Simulation summary

| Compound | Symmetry | Method | Result |
|---|---|---|---|
| orthorhombic VAlO₄ | Cmcm | r2SCAN | hole mass (harmonic mean over directions) 1.935 m_e; shear modulus (Hill average) 75.23 GPa; Young's modulus (Hill average) 186.9 GPa; highest zone-centre vibration of the computed cell 998.0 cm⁻¹; Poisson's ratio (Hill average) 0.242; longitudinal speed of sound in a polycrystal 7.790 km/s |
| tetragonal GaCd₂NaS₄ | I4̄2m | PBEsol | hole mass (harmonic mean over directions) 0.442 m_e; shear modulus (Hill average) 15.19 GPa; Young's modulus (Hill average) 41.39 GPa; elastic constant C11 74.50 GPa; elastic constant C12 45.22 GPa; elastic constant C13 45.25 GPa |